Calculated properties

[LDA on r2SCAN+rVV10 geometries] freestanding (100)-oriented nonpolar Pbcn Hf₀.₅Zr₀.₅O₂ thin film with a thickness of 6 cation layers, orientation given for a 4.9 Å × 5.7 Å × 5.2 Å cell, alternating hafnium and zirconium planes, biaxial strain ε = -3%, bare surfaces (remark: not checked against measurements; it may have no barrier to the lower form; only metastable): surface energy γ (mean of both faces, relative to the equally strained crystal) = 2.16 J/m^2, energy above the unstrained bulk P21/c phase = 819.9 meV per cation, absolute vacuum-level difference between the two surfaces = 0.26 eV